Simulation summary

Task: estimate the r2SCAN+rVV10 result for a free-standing (101) film of 8 cation layers cut from polar orthorhombic (Pca21) Hf0.5Zr0.5O2 (polar axis c, Hf and Zr in alternate planes, 1×2 cell, with 1 × (O²⁻ added on the positive face and O²⁻ taken off on the negative face) per 74 Å² cell) (remark: not checked against measurements).
Answer: specific surface energy (mean of both faces) 2.06 J m-2, ΔE vs. bulk monoclinic (P21/c) 630.7 meV per cation, polymorph energy of the bulk from which the slab was cut, measured from the monoclinic (P21/c) bulk 38.7 meV per cation and vacuum level offset ΔE_vac (positive polar face minus negative polar face) 0.69 eV

Task: estimate the one-shot HSE06 on r2SCAN+rVV10 orbitals and geometries result for a substrate-free HfO2 film with a thickness of 4 cation layers, cut parallel to the (001) plane of the polar Pca21 crystal (polar c axis, 1 O²⁻ moved from the negative face to the positive face per 1×2 surface supercell of 52 Å²) (remark: not checked against measurements; it may have no barrier to the lower form; only metastable).
Answer: specific surface energy (mean of both faces) 1.94 J m-2 and ΔE vs. bulk monoclinic (P21/c) 866.0 meV per cation